- interface between RhSi and Si (001), with segregated Te: r2SCAN with HSE06 band edges (remark: this method failed its lab check) n-SBH 0.55 eV, p-SBH 0.57 eV
- Ti3SiC2(0001)/4H-SiC(0001) contact with Ga replacing Si at the interface, 3.05 x 10^14 cm^-2: r2SCAN (remark: the cell has a built-in field; a lone dopant may differ; an idealized interface; this method failed its lab check on Si and Ge) ΦBn 1.33 eV, p-type Schottky barrier height 1.27 eV
- Sc5Si3 (0001) [P6_3/mcm] on Al2O3 (0001) [R-3c]: r2SCAN+rVV10 with HSE06 band edges (remark: this method failed a lab check: a barrier's change between two metals on one substrate) n-SBH 3.22 eV, p-SBH 4.97 eV
- MoS2 monolayer supported on Ga (010): r2SCAN+rVV10 with HSE06 band edges (remark: this method failed a lab check: a barrier's change between two contacts, against spectra) n-SBH 0.539 eV, p-SBH 1.539 eV
- interface between Ru and β-Ga2O3 (100): r2SCAN with HSE06 band edges (remark: this method failed its lab check) n-SBH 0.36 eV, p-SBH 3.83 eV
- Nb3Si (100) [P4_2/n] on TlF (100) [Pbcm]: r2SCAN+rVV10 with HSE06 band edges (remark: this method failed a lab check: a barrier's change between two metals on one substrate) n-SBH 0.75 eV, p-SBH 2.74 eV
- interface between Rh and BP (001): r2SCAN with HSE06 band edges (remark: this method failed a lab check: a barrier's change between two contacts on one III–V crystal; this method failed a lab check: a barrier's change between two nitrides or other such compounds on Si or Ge) n-SBH 1.36 eV, p-SBH 0.59 eV
- ScSb (100) [Fm-3m] on ZrOS (100) [P2_13]: r2SCAN+rVV10 with HSE06 band edges (remark: this method failed a lab check: a barrier's change between two metals on one substrate) n-SBH 1.30 eV, p-SBH 2.18 eV
- Ni3B on AlN(10-10): r2SCAN with HSE06 band edges (remark: this method failed its lab check) n-SBH 2.52 eV, p-SBH 3.09 eV
- TiSi2 (021) [Cmcm] on CdSe (110) [F-43m]: r2SCAN+rVV10 with HSE06 band edges (remark: this method failed a lab check: a barrier's change between two metals on one substrate) n-SBH -0.27 eV, p-SBH 1.66 eV
- ZrTe2 (0001) [P-3m1] on AlInN2 (110) [Pmc2_1] [wurtzite (10-10)]: r2SCAN+rVV10 with HSE06 band edges (remark: this method failed a lab check: a barrier's change between two metals on one substrate) n-SBH 1.29 eV, p-SBH 1.23 eV
- Sb2Te3 monolayer supported on Ti3C2Cl2: r2SCAN+rVV10 with HSE06 band edges (remark: this method failed a lab check: a barrier's change between two contacts, against spectra) n-SBH 0.146 eV, p-SBH 0.588 eV
- Bi(0001) on LaScO3(100) (orthorhombic perovskite structure): r2SCAN+rVV10 with HSE06 band edges n-SBH 2.95 eV
- GaN/a-Ti0.6La0.4O1.8 interface: r2SCAN with hybrid band edges (remark: a learned potential made the glass; this method failed a lab check: barrier for electrons) conduction-band offset ΔEc (Ti0.6La0.4O1.8 relative to GaN) 1.083 eV
- interface between ScGe and Ge (001): r2SCAN with HSE06 band edges n-SBH 0.42 eV, p-SBH 0.24 eV
- Fe3Al (110) [Fm-3m] on Si3Ge (112) [P-4m2] [diamond structure (110)]: r2SCAN+rVV10 with HSE06 band edges (remark: this method failed a lab check: a barrier's change between two metals on one substrate) n-SBH 0.30 eV, p-SBH 0.52 eV